First-principles data

La3 Ni1 Pd2 Sn3 [P-62m, no. 189] | r²SCAN+rVV10 | E_f -0.91 eV/atom
Ge1 Ir1 Zr1 [Pnma, no. 62] | DFT-HSE06 | E_f -1.07 eV/atom
Al4 Ir1 Ni1 Rh2 [R-3m, no. 166] | MACE-MPA-0 (machine-learned potential) | lowest optical-branch frequency at the BZ center (negative for an imaginary mode) 111.3 cm^-1
Al2 As1 Ga2 P3 [P3m1, no. 156], (11-20) slab, 9.7 Å film | DFT-PBEsol | surface energy per unit area 0.78 J m-2